First-principles data

Li4H [P-3m1]
functional: r2SCAN+rVV10
ΔH$_{f}$: -0.15 eV atom⁻¹

Ba3In2As4 [C2/c]
functional: r2SCAN+rVV10
ΔH$_{f}$: -1.08 eV atom⁻¹